Simulation summary

a-InGaO (In:Ga = 1:2), In atom (with a share of the trapped electrons; neighbours O at 2.06, 2.13, 2.15 and 2.45 Å; nearest metal Ga at 2.82 Å; 1.82 Å from the defect) at an O vacancy (charge 0; the missing O was bonded to 2 In and 2 Ga; nearest metals Ga at 1.5 Å, In at 1.8 Å, In at 2.2 Å, Ga at 2.5 Å and Ga at 3.7 Å)
functional: LAK ΔSCF on r2SCAN geometries
remark: not checked against measurements; a learned potential made the glass
In 3d core-level binding energy shift relative to the In average in the defect-free film: -0.04 eV

a-In–Ga–Zn–O with cation ratio In:Ga:Zn = 10:1:1, In atom (neighbours O at 2.05, 2.13, 2.15, 2.28 and 2.29 Å; H at 1.92 Å; nearest metal In at 3.19 Å; 1.92 Å from the defect) at interstitial H (charge -1; as H on metal; nearest metals In at 1.9 Å, In at 2.1 Å, Ga at 2.3 Å, Ga at 2.6 Å and In at 2.8 Å)
functional: HSE06 ΔSCF on r2SCAN geometries
remark: not checked against measurements; a learned potential made the glass; usually not the lowest form at this charge; without the cell's charged background, about 0.2 eV higher per unit of positive charge
In 3d core-level binding energy shift relative to the In average in the defect-free film: -0.42 eV

amorphous In-Ga-Zn oxide (In:Ga:Zn = 1:1:4), In atom (with a share of the trapped electrons; neighbours O at 2.07, 2.11 and 2.19 Å; nearest metal In at 2.75 Å; 4.09 Å from the defect) at interstitial H (charge -1; as a hydroxyl; nearest metals Zn at 2.5 Å, In at 2.6 Å, Zn at 2.9 Å, In at 2.9 Å and Zn at 3.4 Å)
functional: HSE06 ΔSCF on r2SCAN geometries
remark: not checked against measurements; a learned potential made the glass; metals trap two of the electrons, and in HSE06 such forms are almost never as stable as charge +1; includes a lasting rearrangement of the glass; without the cell's charged background, about 0.2 eV higher per unit of positive charge
In 3d core-level binding energy shift relative to the In average in the defect-free film: -0.08 eV

a-InGaO (In:Ga = 2:1), In atom (with a share of the trapped electrons; neighbours O at 2.15, 2.21, 2.34 and 2.45 Å; nearest metal Ga at 3.07 Å; 3.48 Å from the defect) at an O vacancy holding one H (charge -1; as H on metal; the missing O was bonded to 2 In and 1 Ga; nearest metals Ga at 1.8 Å, In at 2.0 Å, In at 2.4 Å, In at 3.4 Å and In at 3.5 Å)
functional: r2SCAN ΔSCF
remark: not checked against measurements; a learned potential made the glass; it may ionize in a larger cell; metals trap two of the electrons, and in HSE06 such forms are almost never as stable as charge +1; includes a lasting rearrangement of the glass; without the cell's charged background, about 0.2 eV higher per unit of positive charge
In 3d core-level binding energy shift relative to the In average in the defect-free film: -0.67 eV